DFT results

melt-quenched amorphous InGaZnO4 (quench rate 3 K/ps), Ga atom (bonded to 4 O; 2.72 Å from the defect) at an O vacancy (charge +2; the missing O was bonded to 1 In and 2 Ga; nearest metals Ga at 2.2 Å, In at 2.5 Å, Ga at 2.7 Å, Ga at 3.2 Å and In at 3.7 Å) by r²SCAN (remark: not checked against measurements; a learned potential made the glass; includes a lasting rearrangement of the glass; without the cell's charged background, about 0.2 eV higher per unit of positive charge; with the core hole its sign may differ) → Ga 1s binding energy shift in the initial-state approximation, relative to the Ga mean in the pristine film 0.29 eV, initial-state Ga 1s core-level binding energy shift relative to the same atom in the defect-free structure 0.34 eV
cleavage of the FeCl2(CO)–CO bond in gas-phase FeCl2(CO)2 by PBE0-D3(BJ)//ωB97X-D3(BJ) (remark: not checked against measurements) → bond strength (BDE, 0 K) 0.60 eV